r2SCAN meta-GGA predicts that tetragonal Ag<sub>2</sub>MnSiS<sub>4</sub> (I-42m) has a first-neighbor distance r(Si–S) of 2.14 Å, a first-neighbor distance r(Mn–S) of 2.44 Å and a first-neighbor distance r(Ag–S) of 2.54 Å.
r2SCAN meta-GGA predicts that hexagonal Nb<sub>2</sub>CuAl<sub>3</sub> (P6<sub>3</sub>/mmc) has a first-neighbor distance r(Cu–Al) of 2.49 Å and a shortest Nb–Nb distance of 2.88 Å.
r2SCAN meta-GGA gives monoclinic Rb<sub>2</sub>Cd<sub>3</sub>O<sub>4</sub> (C2/c) a first-neighbor distance r(Cd–O) of 2.15 Å and a first-neighbor distance r(Rb–O) of 2.86 Å.
r2SCAN meta-GGA gives BaAgAu (P-6m2) a first-neighbor distance r(Ag–Au) of 2.79 Å and a first-neighbor distance r(Ba–Ag) of 3.52 Å.
r2SCAN meta-GGA gives tetragonal BaPtZnIn<sub>2</sub> (P4/nmm) a first-neighbor distance r(Pt–In) of 2.72 Å, a first-neighbor distance r(Zn–In) of 2.79 Å and a first-neighbor distance r(Ba–In) of 3.59 Å.
r2SCAN meta-GGA gives BaSrPt10 (Pmmm) a shortest Pt–Pt distance of 2.67 Å, a first-neighbor distance r(Sr–Pt) of 3.15 Å and a first-neighbor distance r(Ba–Pt) of 3.20 Å.
r2SCAN meta-GGA predicts that tetragonal Ba<sub>2</sub>Ag<sub>4</sub>ZnIn<sub>3</sub> (P-4m2) has a first-neighbor distance r(Ag–In) of 2.78 Å, a first-neighbor distance r(Ag–Zn) of 2.78 Å and a first-neighbor distance r(Ba–Zn) of 3.64 Å.
r2SCAN+rVV10 predicts that triclinic CsCeHg<sub>2</sub>Br<sub>8</sub> (P-1) has a first-neighbor distance r(Hg–Br) of 2.54 Å, a first-neighbor distance r(Ce–Br) of 2.88 Å and a first-neighbor distance r(Cs–Br) of 3.63 Å.